Calculated properties

Mg5Au3 (101) surface (space group I4/mcm), 11.9 Å film; DFT (PBEsol); surface energy σ: 1.0 J m⁻²
Hf3Co4Ge2Si2 (space group Immm); r2SCAN meta-GGA; D_calc: 10.47 g cm⁻³; mean NN distance: 2.434 angstrom; cell parameter a: 3.742 angstrom; b lattice parameter: 6.481 angstrom; c: 12.71 angstrom; mean Hf–neighbor distance (6 nearest neighbors): 2.729 angstrom
Sr2Au3Al4Sb (space group P-4m2), In substituting for Au (4-fold site), 1 in 12; PET-MAD-S 1.6 (machine-learned potential); substitution energy: 0.5 eV
CuAlTe2, neutral Cu vacancy in a sheet, 36-atom cell; r2SCAN+D3(BJ) (remark: doubtful: the moment doesn't fit the electron count, so bands are partly filled on this k-mesh); total spin moment per cell: 0.597 μB; maximum spin magnetic moment on a single atom: 0.052 μB
Sc5Co4Ga (110) surface (space group P4/mmm), 8.8 Å film; r2SCAN meta-GGA (remark: doubtful); work function: 3.9 eV
Ca4La (11-20) surface (space group R-3m), 7.6 Å film; DFT (PBEsol); surface energy σ: 0.6 J m⁻²
CrRhNi6 (space group P-6m2), point defect Pd_Ni (site 1 of 2), 1 in 18; HSE06 hybrid DFT (remark: doubtful: the cell isn't fully relaxed); DOS within ~0.4 eV of E_F: 0.316 states/eV per atom; degree of spin polarisation around E_F: -11.06 %; total spin moment per cell: 32.48 μB; maximum spin magnetic moment on a single atom: 3.713 μB
CaRhSn2, film, in (001) orientation,, about 15 Å thick, with Ga for the outermost Sn; r2SCAN meta-GGA; DOS within ~0.2 eV of E_F: 0.391 states/eV per atom
LiSrP (space group P-6m2), (11-20) surface, 10.6 Å film; r2SCAN meta-GGA; electron affinity χ: 2.4 eV
TaRuPtPd (space group Pmmm), neutral point defect Pd_Pt, 32-atom cell; HISS; DOS within ~0.4 eV of E_F: 0.427 states/eV per atom
6H-silicon carbide, point defect Li_Si (site 1 of 3), 1 in 24; r2SCAN+rVV10 (remark: doubtful: the moment doesn't fit the electron count, so bands are partly filled on this k-mesh); calculated largest E_g near the Fermi energy: 0.697 eV; calculated energy separation between the highest filled and lowest empty states: 0.000 eV [observed: undoped SiC (6H, P63mc): band gap = 3.0 eV (300 K)]
Sn5Se5S (space group C2/m); DFT (PBEsol); DOS within ~0.4 eV of E_F: 0.409 states/eV per atom
VZnGa2 (space group I-4m2); PET-OMat-S (machine-learned potential) (remark: without LO-TO splitting); highest phonon wavenumber at q = 0 (without LO–TO splitting): 262 cm-1
Pt2Si (space group P-62m), Al substituting for Pt (11-fold site), 8.33% Al; DFT (PBEsol); c: 3.302 angstrom; mean dopant–neighbour distance over the 11 closest atoms: 2.726 angstrom; relative change in mean atomic volume: 0.681 %
VTeSe4 (space group C2/m), isolated sheet, 2 layers; rVV10; net magnetization: 0.2 μB per atom
HfRh2Cu (space group P4/mmm), neutral point defect O_i, 32-atom cell, from the pure elements; DFT (PBEsol); defect formation energy: -0.8 eV